Task: estimate the PBEsol on r2SCAN geometries result for Hf on Al's site in RuAl in Pm-3m (remark: not checked against measurements).
Answer: Hf impurity formation energy, referenced to bulk Hf and bulk Al -0.27 eV

Task: estimate the PBEsol on r2SCAN geometries result for a Ga atom occupying a C lattice site (Ga_C) in hexagonal V2AlC (vanadium aluminum carbide) in P6_3/mmc, hexagonal (remark: not checked against measurements).
Answer: Ga impurity formation energy, referenced to bulk Ga and diamond 5.36 eV

Task: estimate the r2SCAN+rVV10 on r2SCAN geometries result for interstitial Ni in amorphous ZrO2 (charge state 0, averaged over the lowest-energy site in each cell) (remark: not checked against measurements; a learned potential made the glass).
Answer: solution energy referenced to bulk Ni 1.36 eV and solution energy (atomic Ni reference) -3.49 eV

Task: estimate the PBEsol on rescaled r2SCAN geometries result for one I atom captured by the Al monovacancy in trigonal Ni2Al3 in P-3m1, trigonal (energetically preferred Al site, I adjacent to 5 Ni and 6 Al, includes forming the vacancy, iodine uptake from HI giving off H2, removed atom going to pure aluminum) (remark: not checked against measurements).
Answer: solution energy E_sol excluding zero-point energy 2.85 eV and solution energy E_sol with r²SCAN ZPE 2.87 eV

Task: estimate the r2SCAN result for a Sb atom occupying a Pt lattice site (SbPt) in cubic PtAl2 (platinum dialuminide) in Fm-3m, cubic (remark: not checked against measurements).
Answer: Sb impurity formation energy, referenced to bulk Sb and bulk Pt 2.51 eV

Task: estimate the optB86b-vdW on r2SCAN geometries result for Bi on Mo's site in MoSi2 in I4/mmm (rich limits set by the pure elements or spontaneous vacancies, ignoring other compounds) (remark: not checked against measurements; may not be converged with the cell's size).
Answer: solution energy of Bi under Mo-rich conditions, relative to bulk Bi 7.57 eV and solution energy of Bi under Si-rich conditions, relative to bulk Bi 6.19 eV

Task: estimate the PBEsol on r2SCAN geometries result for an extra Ag atom in fluorosilicate glass (SiOF) with 7% F (charge -1, Fermi level at mid-gap, mean over cells' lowest sites) (remark: not checked against measurements; the glass is a bond-switching model).
Answer: solution energy referenced to bulk Ag 4.63 eV and solution energy (atomic Ag reference) 1.54 eV

Q: What does optB86b-vdW on r2SCAN geometries give for Cd on Ti's site in Ti2AlC in P63/mmc (remark: not checked against measurements)?
A: The Cd impurity formation energy, referenced to bulk Cd and bulk Ti is 3.55 eV.

Q: What does r2SCAN give for a Na atom occupying a Ti lattice site (NaTi) in cubic TiC (titanium carbide) in Fm-3m, cubic (element-rich limits at μi = μi(pure element) or where a vacancy formation energy reaches zero, other compounds neglected) (remark: not checked against measurements)?
A: The solution energy of Na under Ti-rich conditions, relative to bulk Na is 6.56 eV and the solution energy of Na under C-rich conditions, relative to bulk Na is 5.76 eV.

Task: estimate the PBEsol on r2SCAN geometries result for Zr on Al's site in Al3Sc in Pm-3m (remark: not checked against measurements).
Answer: Zr impurity formation energy, referenced to bulk Zr and bulk Al 1.11 eV

Task: estimate the r2SCAN+rVV10 on rescaled r2SCAN geometries result for B trapped at a vacancy of N in TiAlN2 in I41/amd (B next to 3 Ti and 3 Al, including the vacancy's formation, B taken from α-rhombohedral B, removed N referred to the pure element) (remark: not checked against measurements).
Answer: solution energy E_sol excluding zero-point energy 3.94 eV

Q: What does r2SCAN give for a Ca atom occupying a Si lattice site (CaSi) in tetragonal WSi2 (tungsten disilicide) in I4/mmm, tetragonal (element-rich limits at μi = μi(pure element) or where a vacancy formation energy reaches zero, other compounds neglected) (remark: not checked against measurements; may not be converged with the cell's size)?
A: The solution energy of Ca under W-rich conditions, relative to bulk Ca is 3.43 eV and the solution energy of Ca under Si-rich conditions, relative to bulk Ca is 3.89 eV.

Task: estimate the PBEsol on rescaled r2SCAN geometries result for one B atom captured by the V monovacancy in trigonal V2N (divanadium nitride) in P-31m, trigonal (1 N around B, vacancy creation plus B insertion, α-boron and elemental V reservoirs) (remark: not checked against measurements).
Answer: solution energy E_sol excluding zero-point energy 3.17 eV

Q: What does PBEsol on r2SCAN geometries give for Cr on Ti's site in TiSi2 in Fddd (rich limits set by the pure elements or spontaneous vacancies, ignoring other compounds) (remark: not checked against measurements)?
A: The solution energy of Cr under Ti-rich conditions, relative to bulk Cr is 0.93 eV and the solution energy of Cr under Si-rich conditions, relative to bulk Cr is -1.08 eV.

Task: estimate the PBEsol on rescaled r2SCAN geometries result for B in an interstitial position (B_i) in tetragonal Ti2CN in I4_1/amd, tetragonal (most stable site, B next to 1 N and 2 C and 1 Ti, B taken from B2H6 with release of H2) (remark: not checked against measurements).
Answer: solution energy E_sol excluding zero-point energy 3.35 eV and solution energy E_sol with r²SCAN ZPE 3.06 eV

Task: estimate the RPBE on rescaled r2SCAN geometries result for O trapped at a vacancy of Ta in Ta5N6 in P63/mcm (the lowest of the inequivalent Ta sites, O next to 2 Ta and 4 N, including the vacancy's formation, O taken from H2O with release of H2, removed Ta referred to the pure element) (remark: not checked against measurements; the real crystal is probably full of vacancies, unlike this ideal one; a site further from the vacancy may bind it more).
Answer: solution energy E_sol excluding zero-point energy 3.36 eV and solution energy E_sol with r²SCAN ZPE 3.17 eV